DFT results

formula, case, method, remark, result
"hydroxylated α-Al2O3(0001), with 15.3 bridging OH per nm²", "reaction O-H* + AlMeCl2 → O-AlCl2* + CH4 (first ligand exchange), 1.37 nm² cell", r2SCAN+rVV10, this method missed its lab check on barriers, activation barrier (from the adsorbed state) 0.78 eV; transition-state energy (relative to the separated reactants) -1.70 eV; reverse barrier (from the adsorbed products) 1.66 eV
"hydroxylated (001) surface of anatase TiO2, bearing 4.7 terminal OH groups per square nanometre", "reaction O-Ti(OtBu)3* + H2O → O-Ti(OH)(OtBu)2* + tBuOH (co-reactant's ligand exchange; following O-H* + Ti(OtBu)4 → O-Ti(OtBu)3* + tBuOH; the grafted Ti is bonded to one O and one OH of the surface), surface cell area 1.28 nm²", r2SCAN+rVV10, this method missed its lab check on barriers, activation barrier (from the adsorbed state) 0.42 eV; transition-state energy (relative to the separated reactants) -0.24 eV; reverse barrier (from the adsorbed products) 0.01 eV
otherwise hydrogen-terminated Ge(110) surface, "reaction AlCl3(g) → AlCl2* + Cl* (dissociative adsorption) at two bonded surface atoms (bare Ge and bare Ge), surface cell area 1.36 nm²", HSE06-D3(BJ)//r2SCAN+rVV10, r2SCAN+rVV10 missed its lab check on barriers, activation barrier (from the adsorbed state) 0.21 eV; transition-state energy (relative to the separated reactants) -1.58 eV; reverse barrier 0.01 eV
α-cristobalite SiO2(101) with 4.9 single silanols per nm², "reaction O-H* + Ge(OMe)4 → O-Ge(OMe)3* + MeOH (first ligand exchange), 1.63 nm² cell", HSE06-D3(BJ)//r2SCAN+rVV10, r2SCAN+rVV10 missed its lab check on barriers, activation barrier (from the adsorbed state) 0.93 eV; transition-state energy (relative to the separated reactants) -0.27 eV; reverse barrier (from the adsorbed products) 1.14 eV
"chlorinated monoclinic HfO2(-111), with 9.2 Cl per nm²", "ligand transfer Cl* + HBr → Br* + HCl, which hands Br to a top Hf atom (originally bonded to 4 O and 3 Cl), 1.31 nm² cell", HSE06-D3(BJ)//r2SCAN+rVV10, r2SCAN+rVV10 missed its lab check on barriers; a lower path may exist; includes the strain of a crowded layer, "activation barrier (from the adsorbed state) 1.49 eV; transition-state energy (relative to the separated reactants) 1.20 eV; overall barrier (largest rise from any state to a later one, desorption included) 1.49 eV"
slab of Si(110) whose top-layer atoms are each capped with one H, "etch step (*Si)(*SiH)2SiBr + HBr(g) → (*SiH)2SiBr2 + *SiH (HBr breaking the Si-Si back bond), 1.25 nm² supercell", r2SCAN+rVV10, this method missed its lab check on barriers, activation barrier (from the adsorbed state) 2.32 eV; transition-state energy (relative to the separated reactants) 2.12 eV; reverse barrier 2.55 eV
otherwise clean Ge0.875Sn0.125(001)-(2×1) coherently strained to Ge (−1.9% strain), "reaction Cl* + H* → HCl(g) (recombinative desorption) at neighbouring atoms of two dimers in one row (Ge-Cl and Ge-H), surface cell area 2.56 nm²", HSE06-D3(BJ)//r2SCAN+rVV10, "r2SCAN+rVV10 missed its lab check on barriers; a state with two lone dangling bonds may have a lower, spin-polarized form; one random arrangement of the alloy; the saddle may be that of another motion", "activation barrier 1.41 eV; overall barrier (largest rise from any state to a later one, desorption included) 1.72 eV"
surface site with coordination number 5 on α-AlF3(01-12), "ligand transfer F* + Al(C2H5)3 → C2H5* + AlF(C2H5)2, which hands C2H5 to a top Al atom (originally bonded to 5 F), surface unit cell of 1.92 nm²", r2SCAN+rVV10, this method missed its lab check on barriers; a higher saddle may lie on the way; a lower path may exist, activation barrier (from the adsorbed state) 0.86 eV; transition-state energy (relative to the separated reactants) -1.46 eV; reverse barrier (from an intermediate) 0.13 eV
β-Si3N4(0001) slab capped with 6.0 NH2/nm² and 6.0 NH/nm², "etch step (*N)2(*NH)Si(OCH3) + HF(g) → (*N)2(*NH)SiF + CH3OH(g) (HF replacing OCH3), 1.50 nm² supercell", RPBE//r2SCAN+rVV10, r2SCAN+rVV10 missed its lab check on barriers, activation barrier (from the adsorbed state) 2.08 eV
"monolayer MoS2, with one top S in 16 missing", "reaction AlMe3 → AlMe2* + Me* (dissociative adsorption), surface cell area 1.40 nm²", RPBE//r2SCAN+rVV10, r2SCAN+rVV10 missed its lab check on barriers; a spin crossing wasn't calculated; a structure isn't fully relaxed; its electronic state is in doubt; the path was followed in a higher electronic state, activation barrier (from the adsorbed state) 1.98 eV; transition-state energy (relative to the separated reactants) 2.28 eV; reverse barrier 0.08 eV; overall barrier (largest rise from any state to a later one) 2.28 eV
hydroxylated bixbyite In2O3(111) with 3.4 bridging OH/nm², "reaction (O)2InMe* + H2O → (O)2In(OH)* + CH4 (co-reactant's ligand exchange; following O-H* + InMe3 → O-InMe2* + CH4 and then O-H* + O-InMe2* → (O)2InMe* + CH4; the grafted In is bonded to three O of the surface), surface cell area 1.78 nm²", RPBE//r2SCAN+rVV10, r2SCAN+rVV10 missed its lab check on barriers; the barrier may be largely the molecule's release from another site, activation barrier (from the adsorbed state) 1.52 eV; transition-state energy (relative to the separated reactants) 1.32 eV; reverse barrier (from the adsorbed products) 1.38 eV
amorphous GeSe2 network, "reaction Se-Se + H2 → Se-H + H-Se of one molecule with one Se-Se bond, reaction at the bond whose TS lies lowest of those examined", r2SCAN on r2SCAN+rVV10 geometries, "barely checked against measurements; a learned potential made the glass; probably about 0.2 eV too low, to judge by coupled cluster on molecules; a higher saddle may lie on the way", activation barrier (from the molecule's lowest state beside the bond) 0.99 eV